First-principles data

LDA predicts that LaOH (space group P4/nmm) (remark: doubtful: it includes the strain energy of another functional's geometry) has a formation energy of -2.4 eV per atom.
revPBE gives Ga2AlAsSb2 (space group Imm2) a formation energy of -0.2 eV per atom.
PBEsol predicts that monoclinic Zn3HgTe2Se2 (space group Cm) has a formation energy of -0.4 eV per atom.
PBEsol predicts that monoclinic Nb3TaP4 (space group C2) has a formation energy of -1.1 eV per atom.